| Formula | Symmetry | System | measured | Method | Remark | γ_surf [J/m2] |
|---|---|---|---|---|---|---|
| ZrTaC2 (110) | P4/mmm | d_slab = 4.6 Å | - | DFT-LDA | doubtful: it includes the strain energy of another functional's geometry | 2.07 |
| D019 Fe3Ga (0001) | P6_3/mmc | d_slab = 8.2 Å | - | SevenNet-l3i5 (machine-learned potential) | - | 1.51 |
| rutile-type silicon(IV) oxide (100) | - | d_slab = 14.7 Å | SiO2 (amorphous): mean surface energy 0.26 J/m² (296 K, total surface energy (enthalpy), heat of solution) | revPBE | doubtful: it includes the strain energy of another functional's geometry | 0.84 |
| InCu3O2 | R-3m | (0001) surface, 16.2 Å film | - | SevenNet-l3i5 (machine-learned potential) | - | 0.18 |